DFT results

formula & system & method & remark & result \\
\hline
reaction MoCp(CO)* → Mo(Cp)* + CO* on Mo(110) & - & harmonic transition-state theory on RPBE//rev-vdW-DF2 & close to its periodic image, so may depend on the cell's size & log10 of the forward rate coefficient in s⁻¹ at 200 °C 9.1; log10 of the forward rate coefficient in s⁻¹ at 300 °C 10.1; log10 of the forward rate coefficient in s⁻¹ at 400 °C 10.7 \\
wz-GaN with a cation-site Y concentration of 4.17% & stress-free, one quasi-random Ga46Y2N48 cell, lowest unconstrained path found for polarization reversal in 48 formula units & DFT-PBEsol & not checked against measurements & ΔE$_{sw}$ (switching barrier) 105.4 meV per formula unit \\
trigonal LiNbO$_3$ & interstitial boron (B$_\text{i}$) & DD-RSH-CAM & a lower state may be missing; a less sure level; this method missed its lab check & charge-state transition level (+2/+3) referenced to the VBM 4.92 eV; charge-state transition level (+2/+3) under the CBM 1.37 eV \\
gas-phase reaction GeCl2(thf) → GeCl2 + THF & thf: tetrahydrofuran & r2SCAN-D4//PBE0-D3(BJ) & not checked against measurements & bond dissociation enthalpy at 298 K 77.7 kJ/mol \\